First-principles data

LiC2O2 (C2/m), P substituting for C (site 2 of 2), 1 in 20 by r2SCAN+D4 -> substitution energy 0.82 eV
Ag2Mg3Sr2 (C2/m), Al_Mg center (next to 4 Ag and 2 Mg), 1 in every 12 substituted by r2SCAN -> substitution energy -0.12 eV
HfSnS4 (P3m1), Nb substituting for Hf (site 1 of 2), 1 in 6 by r2SCAN+D3(BJ) -> substitution energy 2.50 eV
GeRh2SiSr (Cmme), Sb_Si center, 1 in every 6 substituted by rVV10 (remark: doubtful: it includes the strain energy of another functional's geometry) -> substitution energy 0.73 eV
tetragonal CaSi2, Sr_Ca center, 1 in every 18 substituted by MS-PBEl (remark: doubtful: it includes the strain energy of another functional's geometry) -> substitution energy 0.03 eV
C5MoTa2Zr2 (Imm2), Se_C center (site 2 of 5), 1 in every 15 substituted by rev-vdW-DF2 (remark: doubtful: it includes the strain energy of another functional's geometry) -> substitution energy 1.39 eV
PbSnTe2 (Amm2), Ga substituting for Sn, 1 in 6 by PET-OMat-S (machine-learned potential) (remark: doubtful: it includes the strain energy of another functional's geometry) -> substitution energy 0.41 eV
Heusler FeCo2Ge (Fm-3m), Ti substituting for Fe, 1 in 8 by MACE-MPA-0 (machine-learned potential) -> substitution energy -1.29 eV
Br6Ca2Pb, Se_Br center (next to 1 Ca and 2 Pb) in a sheet, 1 in every 18 substituted by HSE06 -> substitution energy 2.43 eV
rock-salt OSr, In_Sr center, 1 in every 16 substituted by SevenNet-l3i5 (machine-learned potential) -> substitution energy 3.64 eV
Al5Ba4InSr (P-6m2), Y_Ba center (14-fold site), 1 in every 12 substituted by optB88-vdW (remark: doubtful: it includes the strain energy of another functional's geometry) -> substitution energy 0.05 eV
InO2Ti4Zn (P-6m2), Pb_Ti center (site 1 of 2), 1 in every 16 substituted by PBEsol -> substitution energy 2.97 eV